Calculated properties

With CCSD(T)//PBE0-D3(BJ), we obtain for the gas-phase reaction SiMe3(iPr-amd) → SiMe3 + iPr-amd (iPr-amd: N,N'-diisopropylacetamidinato) (remark: not checked against measurements) a bond dissociation enthalpy at 298 K of 387.0 kJ/mol.
Calculations on AlCl₃ on an isolated h-BN monolayer (no support) (molecularly adsorbed at 0.74 per nm²) with rev-vdW-DF2//r2SCAN+rVV10 (remark: not checked against measurements) yield an adsorption energy (against half a free Al2Cl6 molecule) of -0.08 eV.
With RPBE ΔSCF on r2SCAN+rVV10 geometries, we obtain for a surface N atom (bonded to 6 Ti; 1.1 Å below the surface's top heavy atom; one of 12 alike) of bare TiN(111), ending in Ti (remark: its lab check passed, but had no case like this) a core-level N 1s binding energy (from the Fermi level, calibrated to one measured line) of 397.47 eV and a core-level N 1s binding-energy shift (relative to the substrate's own line) of 0.25 eV.
Calculations on the gas-phase reaction SnH3(NiPr2) → SnH3 + NiPr2 with a collision-limit estimate on CCSD(T)//PBE0-D3(BJ) (remark: not checked against measurements) yield a log10 of an upper bound on the high-pressure rate constant in s⁻¹ (200 °C) of -8.7, a log10 of an upper bound on the high-pressure rate constant in s⁻¹ (300 °C) of -3.9 and a log10 of an upper bound on the high-pressure rate constant in s⁻¹ (400 °C) of -0.6.
With LAK on r2SCAN geometries, we obtain for an O atom (bonded to 2 In and 2 Ga; 3.54 Å from the defect) at an O vacancy holding one H (charge -1; as H on metal; the missing O was bonded to 3 In and 1 Ga; nearest metals In at 2.0 Å, Ga at 2.1 Å, In at 2.2 Å, In at 2.4 Å and Ga at 3.2 Å) in amorphous InGaO_x (In/Ga = 1/1) (remark: such values missed their lab check; a learned potential made the glass; it may ionize in a larger cell; metals trap two of the electrons, and in HSE06 such forms are almost never as stable as charge +1) a quadrupole coupling C_Q of ¹⁷O of 3.39 MHz.
Calculations on the bond scission of adsorbed CH₃C that gives CH₂C* and H* on ruthenium (101̄1) with rev-vdW-DF2 (remark: not checked against measurements) yield a reaction energy (each species adsorbed separately) of 0.04 eV.
Calculations on rupture of the Si–O linkage of Si(OH)₃-OSiH₃ (a molecular model of SiO₂) on attack by HF together with H₃PO₄ in water (3 additional explicit water molecules, 1 M preassociated etchant, associative pathway) with ωB97M-V/SMD//B3LYP-D4 (remark: this method missed its lab check) yield a gas-phase electronic part of the Gibbs energy barrier at 25 °C of -75.1 kJ/mol, a continuum solvation part of the Gibbs energy barrier at 25 °C of 52.1 kJ/mol, a zero-point part of the Gibbs energy barrier at 25 °C of 14.9 kJ/mol, a thermal enthalpy part of the Gibbs energy barrier at 25 °C of -4.5 kJ/mol and an entropic (-TΔS) part of the Gibbs energy barrier at 25 °C of 64.6 kJ/mol.
With ωB97M-V//ωB97X-D3(BJ), we obtain for the gas-phase ion-pair formation e⁻ + IrCp(PH3) → IrCp⁻ + PH3⁺ + e⁻ (remark: not checked against measurements) a thermochemical threshold energy at 0 K of 11.06 eV.
Calculations on the etch step (*Ge)GeCl3 → *GeCl + GeCl2(g) (GeCl2 leaving; once the site has reacted with 2 HCl) on Ge(111), with one Cl on each top Ge atom (1.25 nm² cell) with HSE06-D3(BJ)//r2SCAN+rVV10 with a CCSD(T) cluster correction (remark: not checked against measurements; includes the strain of a crowded layer) yield a reaction energy (to the adsorbed products, before desorption) of -0.44 eV.
With LDA on r2SCAN+rVV10 geometries, we obtain for a free-standing (100) film of 8 cation layers cut from tetragonal (P42/nmc) ZrO2 (indexed on a 3.6 × 3.6 × 5.2 Å cell, with 1 HCl taken up on each face per 37 Å² cell) (remark: not checked against measurements; sensitive to the arrangement of H) a magnitude of the difference between its faces' vacuum levels of 0.01 eV.
With scalar-relativistic ωB97M-V, we obtain for the isolated neutral B–C diatomic system (lowest electronic state found, relative to the separated-atom limit) (remark: not checked against measurements) an interaction energy (1.2 Å apart) of -2.461 eV.
Calculations on an ordered monolayer of the carboxylic acid C11H5F17O2 (R-COOH → RCOO* + H*, R = 1H,1H,2H,2H-perfluorodecyl, H* on a surface anion) on clean (111) facet of Cu₂O (grafting density 1.61 molecules/nm², 1 per simulation cell) with r2SCAN+rVV10 on rev-vdW-DF2 geometries (remark: not checked against measurements; a non-stoichiometric surface may be more stable; protons moved, so the layer isn't quite the equation's product; includes a rearrangement of the surface; the reference surface relaxed to a lower form) yield a reaction energy per molecule (from the uncoated surface and the gas, negative if favourable) of -2.40 eV.
With LAK on r2SCAN geometries, we obtain for an O atom (neighbours Ga at 1.77 Å (which has 3 O), Ga at 1.78 Å (4 O); 2.85 Å from the defect) at an O vacancy holding two H (charge +1; as H2; the missing O was bonded to 1 In and 2 Ga; nearest metals Ga at 1.9 Å, Ga at 2.2 Å, In at 2.4 Å, Ga at 3.3 Å and Ga at 3.6 Å) in amorphous In-Ga oxide (In:Ga = 1:5) (remark: a learned potential made the glass; this form is never the stable one in HSE06) a net s spin on the atom (in its PAW sphere) of 0.004 electrons and a net p spin on the atom (in its PAW sphere) of 0.074 electrons.
With PBEsol on r2SCAN+rVV10 geometries, we obtain for NdLuO₃ perovskite (space group Pnma, zero stress, pseudocubic axes with a ≤ b ≤ c) (remark: not checked against measurements) a mean Born effective charge of O along a of -2.67 e, a mean Born effective charge of O along b of -2.67 e and a mean Born effective charge of O along c of -2.43 e.
Calculations on the reaction O-H* + Ru(chd)(CO)3 → O-Ru(CO)3(chd·H)* (Ru(chd)(CO)3 = tricarbonyl(1,3-cyclohexadiene)ruthenium) on amorphous Al₂O₃ surface with an OH density of 7.2 nm⁻² (1.11 nm² surface unit cell) with r2SCAN+rVV10 (remark: one patch of a glass that a learned potential made; the slab has a lower form) yield a Bader charge of the reacting O atom at the transition state of -1.64 e, a Bader charge of the reacting H atom at the transition state of 0.19 e, a Bader charge of the reacting Ru atom at the transition state of 0.94 e and a Bader charge of the reacting C atom at the transition state of -0.18 e.
With a mean-field microkinetic model on r2SCAN+rVV10//rev-vdW-DF2 (worse than guessing on published processes), we obtain for the RhAl film grown by thermal ALD from sequential Rh(CH₂CHCH₂)₃ and Al(C₂H₅)₃ exposures, in that order, on Al/Rh-terminated RhAl(110) (doses: 10 Pa for 2 s then 100 Pa for 10 s, with 5 s purges) (remark: this model missed its lab check; the model has no sink for the precursor's carbon, so any that stays limits growth; no growth of RhAl, with solid C favoured; that may be false, as this functional puts deposition too far uphill) a net Al growth per cycle (100 °C) of 0.00 atoms/nm², a net Rh growth per cycle (100 °C) of 0.00 atoms/nm², a net Al growth per cycle (200 °C) of 0.00 atoms/nm² and a net Rh growth per cycle (200 °C) of 0.00 atoms/nm².